[MS-B86bl] CaZrGeO5 (C2/c), -1.6% biaxial strain in the (001) plane: calculated band-gap energy = 4.39 eV
[r2SCAN+rVV10+SOC] V3B4 (Immm), in the Ti3B4 lattice: calculated band-gap energy = 0.00 eV